Computed values

HSE06 run on Nb3TiC2As2 (P3m1, No. 156), (11-20) facet, slab thickness = 8.2 Å (remark: doubtful: it includes the strain energy of another functional's geometry) finished: surface energy σ = 2.5 J m-2
HISS run on Pb2CdSeTe2 (C2/m), (110) surface, 8.3 Å film (remark: doubtful: it includes the strain energy of another functional's geometry) finished: surface energy σ = 0.2 J m-2
HSE12s run on IrSiTe (P21/c, No. 14), (001) facet, slab thickness = 8.7 Å (remark: doubtful: it includes the strain energy of another functional's geometry) finished: surface energy σ = 1.2 J m-2
CHGNet 0.3.0 (machine-learned potential) run on niobium monoxide (Pm-3m, No. 221), (110) facet, slab thickness = 9.9 Å finished: surface energy σ = 1.4 J m-2
r²SCAN run on SnPt8 (I4/mmm, No. 139), (100) facet, slab thickness = 8.4 Å finished: surface energy σ = 2.0 J m-2
PBEsol run on PtTa5 (C2/m, No. 12), (100) facet, slab thickness = 14.4 Å finished: surface energy σ = 3.6 J m-2
MACE-MPA-0 (machine-learned potential) run on Cs4Cl3Br (I4/mmm), (100) surface, 10.5 Å film finished: surface energy σ = 0.1 J m-2
PBEsol run on CoVGe (Pnma, No. 62), (100) facet, slab thickness = 6.0 Å finished: surface energy σ = 2.1 J m-2
PBEsol run on Ga4Cu2YCa (Amm2, No. 38), (110) facet, slab thickness = 8.9 Å finished: surface energy σ = 1.4 J m-2
HSE06 run on Hf2Ge (I4/mcm, No. 140), (100) facet, slab thickness = 6.5 Å (remark: doubtful: it includes the strain energy of another functional's geometry) finished: surface energy σ = 2.6 J m-2
r2SCAN+D3(BJ)-ATM run on SrRh2Zn2 (I4/mmm), (100) surface, 4.3 Å film finished: surface energy σ = 1.3 J m-2
GAM run on Ti3Sc (Pmmn, No. 59), (001) facet, slab thickness = 15.7 Å (remark: doubtful: it includes the strain energy of another functional's geometry) finished: surface energy σ = 2.1 J m-2
PET-MAD-S 1.6 (machine-learned potential) run on AgRb2Cl7 (C2/m, No. 12), (010) facet, slab thickness = 10.3 Å finished: surface energy σ = 0.1 J m-2
HSE06 run on Al2Sc6O (Fm-3m, No. 225), (111) facet, slab thickness = 5.1 Å (remark: doubtful: it includes the strain energy of another functional's geometry) finished: surface energy σ = 1.3 J m-2
r2SCAN+rVV10 run on Ag7Cu2 (R-3), (10-11) surface, 8.3 Å film finished: surface energy σ = 1.4 J m-2
PET-OMAD-S (machine-learned potential) run on IrGeSe (P21, No. 4), (001) facet, slab thickness = 14.2 Å finished: surface energy σ = 1.0 J m-2
PBEsol run on Bi3PtBa (Pmn21, No. 31), (010) facet, slab thickness = 13.1 Å finished: surface energy σ = 0.4 J m-2
r2SCAN+rVV10 run on SnPb4S5 (C2/m, No. 12), (010) facet, slab thickness = 8.3 Å finished: surface energy σ = 0.4 J m-2
mBEEF run on Zn2NbMg (P4/mmm, No. 123), (110) facet, slab thickness = 4.1 Å (remark: doubtful: it includes the strain energy of another functional's geometry) finished: surface energy σ = 1.3 J m-2
r²SCAN run on Al2Mn (Fddd, No. 70), (010) facet, slab thickness = 7.9 Å (remark: doubtful) finished: surface energy σ = 1.6 J m-2
PBEsol run on AuPd2Pt (C2/m, No. 12), (11-20) facet, slab thickness = 4.2 Å finished: surface energy σ = 2.0 J m-2
PBEsol run on Pt2Y7Se2 (Imm2, No. 44), (010) facet, slab thickness = 22.6 Å finished: surface energy σ = 1.6 J m-2
r²SCAN run on Al5Ni3Pt2 (P4/mmm, No. 123), (101) facet, slab thickness = 8.7 Å finished: surface energy σ = 2.2 J m-2
HSE06 run on Ga5ZnAg6 (C2/m, No. 12), (010) facet, slab thickness = 4.4 Å (remark: doubtful: it includes the strain energy of another functional's geometry) finished: surface energy σ = 0.8 J m-2